Computed values

Task: estimate the r²SCAN result for RbAcHgO3 [P21/m].
Answer: 5f-projected electron count per Ac site in the occupied bands 0.5, DOS-weighted average of E − E_VBM over occupied Ac 5f states -1.17 eV, 2p-projected electron count per O site in the occupied bands 5.0 and DOS-weighted average of E − E_VBM over occupied O 2p states -1.27 eV

Q: What does r²SCAN give for CaRh2Zn3 [P6/mmm]?
A: The 4d-projected electron count per Rh site in the occupied bands is 8.9, the occupied Rh 4d band center relative to the Fermi level is -1.96 eV, the 3d-projected electron count per Zn site in the occupied bands is 10 and the occupied Zn 3d band center relative to the Fermi level is -7.15 eV.